DFT results

## MoTeS/WSe2 van der Waals heterostructure
r²SCAN+rVV10 with HSE06 band edges results
conduction band step from WSe2 to MoTeS: -1.177 eV

## WTeSe/MoxW1−xTe2 (x = 0.5) van der Waals heterostructure
r²SCAN+rVV10 with HSE06 band edges results
conduction band step from Mo0.5W0.5Te2 to WTeSe: -0.231 eV

## PtSe2/SnSb2Te4 van der Waals heterostructure
r²SCAN+rVV10 with HSE06 band edges results
conduction band step from SnSb2Te4 to PtSe2: 0.456 eV

## Mo0.75W0.25Se2 on MoTeSe
r²SCAN+rVV10 with HSE06 band edges results
conduction band step from MoTeSe to Mo0.75W0.25Se2: 0.407 eV

## MoSSe/WSSe van der Waals heterostructure
r²SCAN+rVV10 with HSE06 band edges results
conduction band step from WSSe to MoSSe: -0.319 eV

## SbI3/BiOBr van der Waals heterostructure
r²SCAN+rVV10 with HSE06 band edges results
conduction band step from BiOBr to SbI3: 0.820 eV

## PdS2/ZrSeS van der Waals heterostructure
r²SCAN+rVV10 with HSE06 band edges results
conduction band step from ZrSeS to PdS2: 0.807 eV

## ZrNCl/MoSi2N4 van der Waals heterostructure
r²SCAN+rVV10 with HSE06 band edges results
conduction band step from MoSi2N4 to ZrNCl: -0.978 eV